Calculations on hexagonal O8RbS2U in P63/mmc with r2SCAN+U yield an onset of opposite-spin states below the top of the valence band of 3.36 eV and a conduction band edge splitting ΔE_c between spin channels of 0.49 eV. With DFT-r2SCAN, we obtain for GeV4S8 in F-43m a Ge 4s orbital occupancy per atom of 1.3, an occupied Ge 4s band center relative to the valence band maximum of -10.72 eV, a Ge 4p orbital occupancy per atom of 2.1, a V 3d orbital occupancy per atom of 3.8, an occupied V 3d band center relative to the valence band maximum of -2.03 eV and a S 3p orbital occupancy per atom of 4.6. With r2SCAN shifted to the HSE06 gap, we obtain for rhombohedral Ag2Be2F7K in R32 a lowest photon energy with direct absorption coefficient α_dir ≥ 1 μm⁻¹ of 4.97 eV, a calculated E_onset − E_g of 0.66 eV, a lowest photon energy with direct absorption coefficient α_dir ≥ 10 μm⁻¹ of 6.23 eV, a direct absorption coefficient at 589 nm of 0.00 per μm and a photovoltaic efficiency limit of a 0.5 μm film from direct optical transitions of 0.0 %. With DFT-r2SCAN, we obtain for tetragonal ordered Ba0.1Sr0.4Ca0.5 in P4/mmm a Ba 5p orbital occupancy per atom of 6.0 and a centre of gravity of the occupied Ba 5p states with respect to the Fermi energy of -14.47 eV. With DFT-r2SCAN, we obtain for tetragonal AlCu2LaSn in P4/nmm a L* of 74, a CIELAB a* of 1, a yellowness (b*) of -1 and a metric chroma C*_ab of 1. With r2SCAN+rVV10, we obtain for monoclinic LiNp2Rb3Se6 in C2/m an a-axis hole mass m_h,a of 23 m_0 and a hole effective mass along b of 24 m_0. Calculations on tetragonal GaNi4Ti3 in P4/mmm with DFT-r2SCAN yield a Ni-site V_zz of -1.22 ×10²¹ V/m², a Ni quadrupolar asymmetry parameter η_Q of 0.83, a Ni quadrupolar coupling magnitude of 4.79 MHz, a highest ν_NQR(Ni) of 2.66 MHz, a Ga-site V_zz of 0.62 ×10²¹ V/m² and a Ga quadrupolar asymmetry parameter η_Q of 0.00. Calculations on tetragonal Fe5Ir4 in I4/mmm with DFT-r2SCAN yield an average Bader charge of Fe of 0.54 e and an average Bader charge of Ir of -0.67 e. Calculations on orthorhombic GaLaPd2 in Pnma with DFT-r2SCAN yield a mean Bader atomic volume of lanthanum of 21.4 Å3, a mean Bader atomic volume of palladium of 21.3 Å3 and a mean Bader atomic volume of gallium of 15.4 Å3. Calculations on TaNiIrAl in F-43m with DFT-r2SCAN yield an absolute local spin moment on Ni including SOC of 0.51 μ_B and a total spin magnetic moment with spin-orbit coupling of 0.88 μB per formula unit. Calculations on AgMnF6 in P-1 with r2SCAN+U yield a 24 component of the elastic stiffness tensor in Voigt notation of -12.8 GPa, a 25 component of the elastic stiffness tensor in Voigt notation of 7.4 GPa, a 26 component of the elastic stiffness tensor in Voigt notation of -3.1 GPa, a 34 component of the elastic stiffness tensor in Voigt notation of 9.9 GPa, a 35 component of the elastic stiffness tensor in Voigt notation of -4.8 GPa and a 36 component of the elastic stiffness tensor in Voigt notation of 0.3 GPa. With DFT-r2SCAN, we obtain for hexagonal AgAl3La3Si2 in P-62m an Al 3p orbital occupancy per atom of 2.1, a centre of gravity of the occupied Al 3p states with respect to the Fermi energy of -2.87 eV, a Si 3p orbital occupancy per atom of 2.8 and a centre of gravity of the occupied Si 3p states with respect to the Fermi energy of -2.38 eV.